Simulation summary

Q: What does DFT-HSE06 give for Au on Mg's site in MgO in Fm-3m (charge 0, spin 1/2, about D4h symmetry)?
A: The integrated spin density summed over all Au sites is 0.54 electrons, the integrated spin density summed over all Mg sites is 0.01 electrons and the integrated spin density summed over all O sites is 0.45 electrons.